Computed values

[TM] Cu2HgSiS3Se (Cm): theoretical Eg = 0.5 eV
[DFT-r2SCAN] intermetallic SrPdAl₂ (P2₁/m, #11): volumetric mass density = 4.570 g/cm3, mean distance to the closest neighbouring atom = 2.684 angstrom, lattice parameter along the a axis = 4.255 angstrom, unit-cell parameter b = 7.387 angstrom, cell parameter along the c axis = 6.115 angstrom, conventional unit cell angle β = 110.3 °
[DFT-PBEsol] Ti5Sb (Cmmm): E_form = -0.3 eV per atom
[HSE06+D3(BJ)] C₁₃H₉NSe (P2₁2₁2₁, #19), pressurized to 1 GPa: theoretical minimum direct band gap = 3.160 eV